Simulation summary

DFT-r2SCAN gives Y6Rh2Au (Immm) a net spin moment (with spin-orbit coupling) of 0.48 μB per formula unit.

DFT-r2SCAN gives tetragonal RbNa2Np2O7 (I4/mmm) a net spin moment (with spin-orbit coupling) of 0.85 μB per formula unit.

r²SCAN+U predicts that triclinic Hg2Co3O8 (P-1) has a net spin moment (with spin-orbit coupling) of 1.00 μB per formula unit.

DFT-r2SCAN predicts that orthorhombic Y3AuC (Pnma) has a net spin moment (with spin-orbit coupling) of 0.86 μB per formula unit.